Simulation summary

Within HSE06 (partly with r²SCAN force constants) + T-matrix and Boltzmann transport, a Fe_C center in 3C-silicon carbide (Q = +2 e, N_unpaired = 2, Fe shifted off the lattice site (quasi-interstitial with adjacent vacancy), free-carrier scattering omitted, N_defect = 1 x 10^20 cm^-3) (remark: the same calculation in r2SCAN missed its lab check on dopants that give free carriers; leaves out scattering by the defect's spin or reorientation; from a small supercell, whose images affect the defect strongly) is found to have an avg. phonon-defect scattering rate (ΔM only, f = 2 THz) of 0.18 ns⁻¹, an avg. phonon-defect scattering rate (ΔM only, f = 3 THz) of 1.1 ns⁻¹, an avg. phonon-defect scattering rate (ΔM only, f = 4 THz) of 4.6 ns⁻¹, an avg. phonon-defect scattering rate (ΔM only, f = 6 THz) of 60 ns⁻¹, an avg. phonon-defect scattering rate (ΔM only, f = 8 THz) of 120 ns⁻¹ and an avg. phonon-defect scattering rate (ΔM only, f = 12 THz) of 45 ns⁻¹.